First-principles data

Within r2SCAN + spin-orbit coupling, Cs2SrThSe4 [P2/m, No. 10] is found to have a r2SCAN band gap with spin-orbit coupling of 2.20 eV.
copper(I) perrhenate [I4_1cd, No. 110] was studied in r2SCAN + spin-orbit coupling, where its r2SCAN band gap with spin-orbit coupling equals 1.56 eV.
Within r2SCAN + spin-orbit coupling, Ba2La2O5 [Pnma, No. 62] is found to have a r2SCAN band gap with spin-orbit coupling of 2.84 eV.
C9H15NOS [P-1] was studied in r2SCAN + spin-orbit coupling, where its r2SCAN band gap with spin-orbit coupling equals 3.73 eV.
Ba2BiAt [R-3m, No. 166] was studied in r2SCAN + spin-orbit coupling, where its r2SCAN band gap with spin-orbit coupling equals 0.72 eV.
RbBaTaO4 [P2_1/m, No. 11] was studied in r2SCAN + spin-orbit coupling, where its r2SCAN band gap with spin-orbit coupling equals 4.39 eV.
Within r2SCAN + spin-orbit coupling, C14H17FO4 [P-1, No. 2] is found to have a r2SCAN band gap with spin-orbit coupling of 3.74 eV.
PbZnSn2Cl8 [P-1, No. 2] was studied in r2SCAN + spin-orbit coupling, where its r2SCAN band gap with spin-orbit coupling equals 2.71 eV.
Within r2SCAN + spin-orbit coupling, Ca3Al2Ge3O12 [Ia-3d, No. 230] is found to have a r2SCAN band gap with spin-orbit coupling of 4.51 eV. In the lab, it shows an optical gap of 6.0 eV (garnet, approximate, absorption edge near 210 nm, diffuse reflectance).
Within r2SCAN + spin-orbit coupling, SrMo2O4(PO4)2 [P2_1/c, No. 14] is found to have a r2SCAN band gap with spin-orbit coupling of 2.99 eV.
Na2Zn2O3 [P43212] was studied in r2SCAN + spin-orbit coupling, where its r2SCAN band gap with spin-orbit coupling equals 1.80 eV.
Within r2SCAN + spin-orbit coupling, beryllium oxide [I4/m, No. 87] is found to have a r2SCAN band gap with spin-orbit coupling of 7.23 eV. Measurements on BeO (P63mc) find a band gap of 10.5 eV (300 K, average over anisotropy).
Within r2SCAN + spin-orbit coupling, KTlCu2Cl4 [I222, No. 23] is found to have a r2SCAN band gap with spin-orbit coupling of 2.37 eV.
Within r2SCAN + spin-orbit coupling, Ga(PHS3)(SH) [P1, No. 1] is found to have a r2SCAN band gap with spin-orbit coupling of 2.69 eV.
Within r2SCAN + spin-orbit coupling, ScGa2AlS6 [C2/c, No. 15] is found to have a r2SCAN band gap with spin-orbit coupling of 1.58 eV.
CoSCl [C2/m, No. 12] was studied in r2SCAN + spin-orbit coupling, where its r2SCAN band gap with spin-orbit coupling equals 1.10 eV.